Computed values

compound, system, method, remark, E_seg relative to a substitutional site in bulk Mo (negative if bound) [eV]
Pb at the Σ5 (210)[001] symmetric tilt grain boundary in bcc Mo, "substituting for Mo 0.3 Å from the boundary plane, one solute atom per 0.89 nm²", r²SCAN, this method missed its lab check, -0.68